Within PBE0-D3(BJ)//ωB97X-D3(BJ), the exit-channel complex of the gas-phase TiBr₄ + Ga(CH₃)₃ → Ti(CH₃)Br₃ + Ga(CH₃)₂Br ligand exchange (S = 0) (remark: not checked against measurements) is found to have a H − H(separated reactants) at 298 K of -50.5 kJ mol⁻¹.
the reactant complex of the gas-phase abstraction Ga(C2H5)3 + NH2 → Ga(C2H4)(C2H5)2 + NH3 (doublet) was studied in r2SCAN-D4//ωB97X-D3(BJ) (remark: not checked against measurements), where its H − H(separated reactants) at 298 K equals -132.2 kJ mol⁻¹.
the entrance-channel complex of the gas-phase Zn(CH₃)₂ + O → Zn(CH₂)(CH₃) + OH abstraction (on the triplet surface) was studied in PBE0-D3(BJ)//ωB97X-D3(BJ) (remark: not checked against measurements; a structure keeps a stray imaginary mode), where its H − H(separated reactants) at 298 K equals -72.9 kJ mol⁻¹.
Within r2SCAN-D4//ωB97X-D3(BJ), the ScCl₃···CH₃SH precursor complex on the gas-phase protolysis pathway to Sc(CH₃S)Cl₂ + HCl (S = 0) (remark: not checked against measurements) is found to have a H − H(separated reactants) at 298 K of -112.0 kJ mol⁻¹.
the reactant complex of the gas-phase ligand exchange Al(CH3)2Cl + Si(CH3)3(N(CH3)2) → Al(N(CH3)2)(CH3)2 + SiCl(CH3)3 (S = 0) was studied in r2SCAN-D4//ωB97X-D3(BJ) (remark: not checked against measurements), where its H − H(separated reactants) at 298 K equals -117.3 kJ mol⁻¹.
an intermediate of the gas-phase ligand exchange WO2Cl2 + In(CH3)3 → WO2(CH3)Cl + In(CH3)2Cl (singlet, whose only reacting bonds are the old W-Cl and the new W-C) was studied in ωB97M-V//ωB97X-D3(BJ) (remark: not checked against measurements), where its H − H(separated reactants) at 298 K equals -36.8 kJ mol⁻¹.
Within ωB97M-V//ωB97X-D3(BJ) (ωB97X-V for some structures), the product complex of the gas-phase ligand exchange NiCl2 + Al(N(CH3)2)3 → Ni(N(CH3)2)Cl + Al(N(CH3)2)2Cl (on the triplet surface) (remark: not checked against measurements) is found to have a H − H(separated reactants) at 298 K of -240.5 kJ mol⁻¹.
Within PBE0-D3(BJ)//ωB97X-D3(BJ), the exit-channel complex of the gas-phase GaF₃ + GeH₄ → GaHF₂ + GeH₃F ligand exchange (S = 0) (remark: not checked against measurements) is found to have a H − H(separated reactants) at 298 K of -69.2 kJ mol⁻¹.
Within r2SCAN-D4//ωB97X-D3(BJ), the WO(OH)F₃···H₂O precursor complex on the gas-phase protolysis pathway to WO(OH)₂F₂ + HF (S = 0) (remark: not checked against measurements) is found to have a H − H(separated reactants) at 298 K of -75.0 kJ mol⁻¹.
the reactant complex of the gas-phase ligand exchange ScCp2Cl + AlH3 → ScHCpCl + AlH2Cp (S = 0) was studied in ωB97M-V//ωB97X-D3(BJ) (remark: not checked against measurements), where its H − H(separated reactants) at 298 K equals -156.7 kJ mol⁻¹.
Within ωB97M-V//ωB97X-D3(BJ), the Ga(CH₃)₃·CH₃CH(CH₃)OH adduct preceding gas-phase protolysis to Ga(CH₃CH(CH₃)O)(CH₃)₂ and CH₄ (S = 0) (remark: not checked against measurements) is found to have a H − H(separated reactants) at 298 K of -56.7 kJ mol⁻¹.
the reactant adduct in the vapor-phase ligand-exchange step HfHF₃ + AlH₃ → HfH₂F₂ + AlH₂F (S = 0) was studied in r2SCAN-D4//ωB97X-D3(BJ) (remark: not checked against measurements), where its H − H(separated reactants) at 298 K equals -147.1 kJ mol⁻¹.
Within PW6B95-D3(BJ)//ωB97X-D3(BJ), the reactant complex of the gas-phase protolysis Ta((CH3)3CN)(N(CH3)2)3 + HCOOH → Ta((CH3)3CN)(N(CH3)2)2(HCOO) + HN(CH3)2 (S = 0) (remark: not checked against measurements) is found to have a H − H(separated reactants) at 298 K of -38.0 kJ mol⁻¹.
the precursor complex for gas-phase protolysis, MoOF₄ + CH₃CH(CH₃)OH → MoO(CH₃CH(CH₃)O)F₃ + HF (S = 0) was studied in PBE0-D3(BJ)//ωB97X-D3(BJ) (remark: not checked against measurements), where its H − H(separated reactants) at 298 K equals -74.4 kJ mol⁻¹.
Within r2SCAN-D4//ωB97X-D3(BJ), the product complex of the gas-phase ligand exchange Ir(acac)(CO)2 + TiCl4 → IrCl(CO)2 + Ti(acac)Cl3 (singlet; acac: acetylacetonate) (remark: not checked against measurements) is found to have a H − H(separated reactants) at 298 K of -80.8 kJ mol⁻¹.
Within ωB97M-V//ωB97X-D3(BJ), the exit-channel complex of the gas-phase HfF₄ + In(CH₃)₃ → Hf(CH₃)F₃ + In(CH₃)₂F ligand exchange (S = 0) (remark: not checked against measurements) is found to have a H − H(separated reactants) at 298 K of -76.0 kJ mol⁻¹.